Simulation summary

| Compound | Symmetry | System | Functional | Remark | Result |
|---|---|---|---|---|---|
| MnFeTe2 | - | sheet | DFT (PBE) | - | average DOS within approximately ±0.2 eV of the Fermi level 0.609 states/eV per atom; spin polarization near E_F 52.29 %; maximum spin magnetic moment on a single atom 2.005 μ_B |
| WMoSi2C4 | P3m1 | P3m1 order with 10% unlike pairs | r2SCAN meta-GGA | doubtful: it includes the strain energy of another functional's geometry | configurational energy relative to the ordered P3m1 structure containing 20% unlike pairs 14.69 meV atom⁻¹ |
| tetragonal LaOF | P4/nmm | - | BLYP | - | total-energy difference E − E_R-3m -3.97 meV atom⁻¹ |
| K2S3 | Pnma | - | DFT-LDA | - | VRH shear modulus G 11.84 GPa; Young's modulus E in the Hill approximation 30.65 GPa; ν (Hill average) 0.294; polycrystalline longitudinal elastic wave velocity v_l 4.132 km/s; aggregate shear-wave velocity V_S 2.232 km/s |